Simulation summary

formula; case; method; remark; distance from the attacked Si to the leaving O [Å]; distance from the attacked Si to the molecule's S [Å]; distance from the molecule's S to the transferred H [Å]; distance from the leaving O to the transferred H [Å]
Si32C16O48H32 model of organosilicate glass (SiCOH) in which one bridge in four is CH2; reaction Si-O + H2S → Si-SH + H-O of one molecule with one Si-O bond, one 1.62-Å bond, selected as giving a low product energy, whose attacked Si carries 4 O and whose leaving O carries 2 Si set at 131° to the bond, molecule beside it prior to reaction; r²SCAN+rVV10; the glass is a bond-switching model; 1.62; 5.34; 1.34; 5.14